cleavage of the Si–Si bond in the Si cluster model SiH2(OH)-Si(OH)3 by aqueous F⁻, 3 additional explicit water molecules, 1 M etchant, associative mechanism; DLPNO-CCSD(T)/CBS//B3LYP-D4 plus ωB97M-V/SMD solvation (remark: this method missed its lab check; the change with temperature is unreliable); log10 of the pseudo-first-order Eyring rate constant per bond in s⁻¹ at 80 °C and 1 mol/L etchant -0.4
rupture of the silicon-silicon dimer bond of SiH-Si by the aqueous OH⁻ anion in a model silicon cluster (a nine-atom cage taken from Si(100) and passivated with hydrogen), 3 additional explicit water molecules, 1 M etchant, associative mechanism; PBE0-D3(BJ)/SMD//B3LYP-D4 (remark: this method missed its lab check); free energy of the product complex with respect to the isolated reactants at 25 °C -44.6 kJ mol⁻¹
a rearranged form of amorphous SiO2 with OH, after adsorbing 1.4 HF per nm², 1.45 nm² cell; r2SCAN+rVV10 (remark: a rebuilt layer, which a real surface needn't reach; one patch of a glass that a learned potential made); number of back bonds broken in the simulation cell 1
the reaction Ru(PhEt)(chd)* → Ru(PhEt)* + chd* on Ru(0001) precovered with 1.3 PhEt per nm², 1.59 nm² cell, PhEt: ethylbenzene, chd: 1,3-cyclohexadiene; harmonic transition-state theory on rev-vdW-DF2 (remark: this method missed its lab check on clean surfaces' barriers; the path may rise further; only an estimate, as no saddle converged; may be too fast, as any rise to the separated fragments isn't counted); log10 of the forward rate constant in s⁻¹ at 200 °C 3.5; log10 of the forward rate constant in s⁻¹ at 300 °C 5.0; log10 of the forward rate constant in s⁻¹ at 400 °C 6.0
amorphous Si3N4 surface with 4.3 NH2 nm⁻² and 4.3 NH nm⁻², reaction N-H* + HfCl4 → N-HfCl3* + HCl at a full inhibitor layer of methanesulfonic acid (bound by MeSO3H + NH2* → CH3SO3* + NH3; 3.4 per nm²), less one molecule per cell,, slab cell with a surface area of 1.16 nm²; HSE06-D3(BJ)//r2SCAN+rVV10 (remark: not checked against measurements; an unconfirmed saddle; its edge-sharing tetrahedra may be unusually reactive; one patch of a glass that a learned potential made; the slab has a lower form); apparent activation energy relative to the separated reactants -0.09 eV; activation energy from the adsorbed state 1.24 eV; inhibitor-induced shift in transition-state energy (inhibited minus uninhibited surface, each at its best site) 1.40 eV
polar orthorhombic (Pca21) Hf0.5Zr0.5O2 with Gd on 3.12% of the cation sites, Ga on 3.12% of the cation sites and compensating vacancies on 1.56% of the O sites, stress-free, one quasi-random Hf15Zr15GdGaO63 cell; DFT-HSE06 (remark: not checked against measurements); arithmetic mean of the Voigt and Reuss bulk moduli 205 GPa; Hill average of the shear modulus, μH 100 GPa
amorphous ternary oxide containing indium and zinc in a mole ratio of 1 to 2, O atom (bonded to 3 In and 1 Zn; 3.27 Å from the defect) at an O vacancy (charge +2; the missing O was bonded to 4 In; nearest metals In at 2.1 Å, In at 2.2 Å, In at 2.4 Å, In at 2.8 Å and Zn at 3.0 Å); DFT-r2SCAN (remark: not checked against measurements; a learned potential made the glass; includes a lasting rearrangement of the glass; without the cell's charged background, about 0.2 eV higher per unit of positive charge; with the core hole its sign may differ); O 1s BE shift (initial state only) vs. mean O BE of the defect-free film 0.70 eV; initial-state O 1s core-level shift (CLS) from the same atom's binding energy in the pristine structure 0.51 eV
IrAl(001)/PbTiO3(001)/IrAl(001) capacitor (P4mm film, Ir-terminated electrodes) under short-circuit boundary conditions, single-domain PbO-terminated slab, 17 cation layers thick, CsCl-type IrAl constrained to the slab's in-plane lattice, abrupt contacts; TASK on r2SCAN+rVV10 geometries (remark: not checked against measurements; the electrode is strained by up to 8.3%; sensitive to the k-mesh); internal electric field along the film normal (positive along the polarization) -0.3 MV/cm
disilicon dinitride oxide (Cmc2_1), fluorine-hydrogen pair (F_O–H_i), charge state -2, C1 symmetry; HSE06 at r2SCAN's lattice (remark: the structure may be metastable in r2SCAN); hydrogen–silicon bond distance in the defect center 1.560 Å; fluorine–silicon bond distance in the defect center 1.738 Å
Rh(CH3)Cl2 adsorbate on the Al/Rh-terminated RhAl(110) facet; r2SCAN+rVV10//rev-vdW-DF2 (remark: the same calculation in rev-vdW-DF2 missed its lab check); formation energy taking Rh(s), CH4(g), HCl(g) and H2(g) as the reference states -1.00 eV
Ta(NH2)F4* → Ta(NH)F4* + H* on the N-terminated ε-TaN(10-11) surface; RPBE//rev-vdW-DF2; activation energy from the adsorbed reactant 1.83 eV
CaAu2 (Imma), relaxed using the r2SCAN functional, a the shortest axis and c the longest; r2SCAN+SOC; average Fermi velocity 8.70 ×10⁵ m/s
ionizing electron–Fe(C2H4)(CO)4 collision producing Fe(CO)4 + C2H4⁺ + 2e in the gas phase; B2GP-PLYP-D3(BJ)//ωB97X-D3(BJ) (remark: not checked against measurements; the double hybrid and the other functionals disagree; a ground state's spin is unsure; spin-contaminated); thermochemical threshold at 0 K 12.87 eV
(0001)-oriented GaN with an otherwise H-terminated surface and one Al in place of the nearest top atom of the same kind that is not bound to the reacting site, reaction NH2* + H* → NH3(g) (recombinative desorption) at two neighbouring top atoms (Ga-NH2 and Ga-H), three out of four top-layer atoms carry H, 1.05 nm² simulation cell; RPBE//r2SCAN+rVV10 (remark: not checked against measurements; the surface rearranged as it relaxed); energy change of reaction, final state = separated products 2.04 eV; ΔE(ads. products), pre-desorption reaction energy 0.82 eV; desorption energy of the gaseous product 1.22 eV
otherwise hydrogen-terminated Si(110) surface, reaction BCl3(g) → BCl2* + Cl* (dissociative adsorption) at two bonded surface atoms (bare Si and bare Si), lateral cell area of 1.25 nm²; r2SCAN+rVV10 (remark: not checked against measurements); energy of adsorption before reaction, with negative values for bound states -0.36 eV; reaction energy with the separated reactants as the zero of energy, to the product -2.32 eV
short-circuited WSi2(001)/HfO2(001)/WSi2(001) capacitor with a ferroelectric Pca2_1 film and Si-terminated electrodes, 8 cation planes thick, tetragonal WSi2 strained to fit the film, abrupt single-domain model, polarization counted from cubic fluorite; TASK on r2SCAN+rVV10 geometries (remark: the same calculation in r2SCAN+rVV10 missed its lab check; includes any change in the interface's bonding); change in electron Schottky barrier height on polarization reversal (P away from minus toward the electrode) -0.76 eV